Computed values

TaGe (space group Immm); r²SCAN; Im ε_inter at ħω = 0.5 eV 39; Im ε_inter at ħω = 0.75 eV 35; Im ε_inter at ħω = 1 eV 30; Im ε_inter at ħω = 1.25 eV 27; Im ε_inter at ħω = 1.5 eV 25; Im ε_inter at ħω = 2 eV 23